Formula; Symmetry; Case; expt.; Functional; Remark; Result
Ir4Nb3HfCa2; C222; -; -; r2SCAN; -; "density 10.37 g/cm³; mean nearest-neighbour distance 2.733 Å; cell parameter a 6.314 Å; unit cell dimension b 10.49 Å; lattice parameter c 6.316 Å; mean Nb-site bond distance (CN = 4) 2.585 Å"
Ga4B2As5Sb; P3m1; -; -; BEEF-vdW; -; calculated band gap 0.00 eV
GaInAsSb; Pmmm; -; -; vdW-DF3-opt2; -; "density of states within about 0.2 eV of the Fermi energy 0.494 states/eV per atom; mean Fermi speed 7.301 10⁵ m/s"
TlHBr2; I4/mcm; -; -; PBEsol; -; B_0 18 GPa
tetragonal Mo2B; I4/mcm; +1% biaxial strain in the (001) plane; -; PET-OMat-S (machine-learned potential); -; "strain energy per atom 2.909 meV per atom; mean in-plane stress σ_∥ (positive = tensile) 3.783 GPa"
VRhCo4S8; R3m; -; -; PET-OMat-S (machine-learned potential); -; minimum optical phonon frequency ω_min at the Γ point (imaginary modes negative) 130.0 cm-1
A7 P; R-3m; -1% biaxial strain in the (0001) plane; unstrained P (cubic): density = 1.83 g/cm³; r²SCAN+D3(BJ); -; "cell parameter a 3.405 Å; lattice parameter c 9.102 Å; density 3.376 g/cm³; mean nearest-neighbour distance 2.276 Å; smallest first-neighbour distance of phosphorus 2.276 Å; first-shell P bond distance (max.) 2.276 Å"
Nb6GaBi; Pm-3; -; -; N12; doubtful: the average over energy may be far from the value at the Fermi level itself, and can even change the other way; density of states within about 0.2 eV of the Fermi energy 1.404 states/eV per atom
V2ZrHfS4Se4; C2/m; -; -; r²SCAN+rVV10; -; calculated band gap 0.00 eV
Zn4CdSeTe4; Imm2; -; -; SG4; -; heat of formation -0.39 eV/atom
Zn5PbSe6; P3m1; -; -; r2SCAN; -; conduction-band effective mass 0.82 m₀
ZnRh2Hf2; P4/mbm; -; -; PBEsol; -; atomic volume 17.1 Å3/atom
Co2Ir3Al4; Pmmm; spins up-up-down; -; LDA; -; highest spin magnetic moment among all atomic sites 1.585 μ_B
Nb3TaN4; Pmm2; -; -; PBEsol; -; density of states within about 0.4 eV of the Fermi energy 0.205 states/eV per atom
Pb2Pd2Sr; P4/nmm; -; -; PBEsol; without LO-TO splitting; highest phonon wavenumber at q = 0 (without LO–TO splitting) 164 cm-1
MgTl2FCl3; Immm; -; -; PBEsol; -; conduction-band effective mass 0.36 m₀